{"compound": "clean (001) face of HfO2 in the monoclinic phase", "system": "N atom (bonded to 2 C and Si, and to Hf of the surface) of intact adsorbed SiMe2(NMe2)2, coverage 0.95 per nm²", "method": "PBEsol ΔSCF on r²SCAN+rVV10 geometries", "remark": "its lab check passed, but had no case like this; the surface is metastable, as it has a lower form; a bond of the surface opens", "core-level N 1s binding energy (from the vacuum level of the adsorbate-free surface, calibrated to one measured line) [eV]": 405.07}
{"compound": "α-cristobalite SiO2(101) with 4.9 NH2 per nm²", "system": "surface N atom (bonded to H and Si, and to Al of the adsorbate; 0.1 Å below the adsorbate-free surface's top heavy atom) beside the adsorbed product of the step N-H* + AlMe2(OiPr) → N-AlMe(OiPr)* + CH4, coverage 0.61 per nm²", "method": "r²SCAN ΔSCF on r²SCAN+rVV10 geometries", "remark": "its lab check passed, but had no case like this; one of several forms of this termination; the surface is metastable, as it has a lower form; the product may have lower forms", "core-level N 1s binding energy (from the vacuum level of the adsorbate-free surface, calibrated to one measured line) [eV]": 401.57}
{"compound": "hydroxylated α-Al2O3(0001), with 5.1 terminal OH and 5.1 bridging OH per nm²", "system": "N atom (in C9H17N2Zr; bonded to 2 C and Zr; one of 2 alike) of the adsorbed product of the step O-H* + ZrCp(NMe2)3 → O-Zr(C5H5)(NMe2)2* + HNMe2, coverage 0.73 per nm²", "method": "r²SCAN ΔSCF on r²SCAN+rVV10 geometries", "remark": "its lab check passed, but had no case like this; the product may have lower forms", "core-level N 1s binding energy (from the vacuum level of the adsorbate-free surface, calibrated to one measured line) [eV]": 403.89}
{"compound": "bare β-Si3N4(0001)", "system": "surface N atom (bonded to Si, and to S of the adsorbate; 1.1 Å above the adsorbate-free surface's top heavy atom; one of 2 alike) beside reacted SF6 (split into F2S (on N) and 4 × F (on Si)), coverage 0.67 per nm²", "method": "HSE06 ΔSCF on r²SCAN+rVV10 geometries", "remark": "its lab check passed, but had no case like this; the surface is metastable, as it has a lower form; other products may be lower", "core-level N 1s binding energy (from the vacuum level of the adsorbate-free surface, calibrated to one measured line) [eV]": 404.00, "core-level N 1s binding-energy shift (relative to the substrate's own line) [eV]": 1.34}